Calculated properties

CsLaTe3O8 in P-1 was studied in r2SCAN, where its average net Bader charge per Cs atom equals 0.90 e, its average net Bader charge per La atom equals 2.27 e, its average net Bader charge per Te atom equals 2.34 e and its average net Bader charge per O atom equals -1.27 e. Within r2SCAN, Y2AlSi in #38 is found to have a density of states at the Fermi energy of 0.33 per eV per atom. Mg8Pt2Au in #71 was studied in r2SCAN, where its Im ε_inter at ħω = 3 eV equals 8.2 and its Im ε_inter at ħω = 5 eV equals 3.0. Within r2SCAN, KTaV2O8 in Pnma is found to have an elastic constant C44 of 5.2 GPa, an elastic constant C55 of 25.7 GPa and an elastic constant C66 of 28.5 GPa.